Crystal  Space group  Theory  Remark  Alloy formation enthalpy from the F-43m parent compounds KBaP and KBaAs [meV atom⁻¹]
K2Ba2AsP  P-4m2  hybrid DFT (HSE06)  doubtful: it includes the strain energy of another functional's geometry  1.220